Crystal; Case; Method; Remark; Solution energy (taking up α-cristobalite and giving off monoclinic HfO2) [eV per Si]
freestanding (100)-oriented HfO₂ thin film 6 cation layers thick, cut from the ferroelectric orthorhombic Pca2_1 phase; Ps ∥ c, 1×2 supercell, clean faces, 1 Si-for-Hf substitution(s) per 51 Å², located in the middle layers; r2SCAN on r2SCAN+rVV10 geometries; "not checked against measurements; includes the doped film's leaving its phase"; 0.202